PBEsol gives ordered Cd$_{0.4}$Zn$_{0.6}$S$_{0.8}$Se$_{0.2}$ (R3m) (external pressure of 1 GPa) an effective mass of electrons of 0.13 m_0.
GLLB-SC gives Be2MgZn2O5 (Cm) an effective mass of electrons of 0.43 m_0.
LDA gives HfZr2SnS8 (I-4) an effective mass of electrons of 0.48 m_0.
PBE+D3(BJ) gives Cd$_7$S$_3$Se$_2$Te$_2$ (Imm2) (ε$_{biax}$ = +1% in the (010) plane) an effective mass of electrons of 0.07 m_0.
GLLB-SC predicts that SnGeSi2O8 (P3) (+1.6% biaxial strain in the (0001) plane) has an effective mass of electrons of 0.75 m_0.
PBE gives ScBi$_2$AlO$_6$ (R3) (cell parameters taken from ScBi$_2$FeO$_6$) an effective mass of electrons of 0.54 m_0.
PBE gives B$_4$PN$_3$ (P-43m) an effective mass of electrons of 0.35 m_0.
PBE predicts that LuTaO$_4$ (Pc) (remark: doubtful) has an effective mass of electrons of 1.75 m_0.
LDA predicts that PbZnS2 (Cm) (+1.5% biaxial strain in the (010) plane) has an effective mass of electrons of 0.20 m_0.
PBE predicts that ordered In$_{0.4}$Al$_{0.6}$N (R-3m) (ε$_{biax}$ = +2.4% in the (0001) plane) has an effective mass of electrons of 0.18 m_0.
PBEsol predicts that Ca$_2$SbH (P-6m2) (external pressure of 6 GPa) has an effective mass of electrons of 1.11 m_0.
PBE gives TiSiO$_4$ (P2) (remark: doubtful) an effective mass of electrons of 5.33 m_0.